Computed values

bare Si(100)-p(2×2) surface with asymmetric dimers, one impact of a neutral 50 eV Ar atom, 0° off-normal, 0 K slab, initial line of flight 1.79 Å from Si in the top layer and 0.84 Å from Si at z = 1.4 Å, depth z positive into the slab from the outermost host atom by r2SCAN molecular dynamics (remark: one trajectory, not a mean) => projectile depth position (t = 27.3 fs) 0.54 Å, projectile depth position (t = 74.9 fs) 2.10 Å, projectile depth position (t = 207 fs) 1.98 Å, projectile depth position (t = 279 fs) -0.12 Å, projectile depth position (t = 357 fs) -2.56 Å
bare W(100), one impact of a neutral 15 eV He atom, incident along the normal, on a line that passes 0.81 Å from W at the top and 1.67 Å from W 1.5 Å below the top, slab at 0 K, depths below the host's highest atom, negative above it by r2SCAN molecular dynamics (remark: one trajectory, not a mean) => projectile depth position (t = 14.1 fs) -0.60 Å, projectile depth position (t = 16.8 fs) -0.55 Å, projectile depth position (t = 22.5 fs) -0.63 Å, projectile depth position (t = 28.5 fs) -1.54 Å, projectile depth position (t = 31.1 fs) -2.08 Å, projectile depth position (t = 36.1 fs) -3.16 Å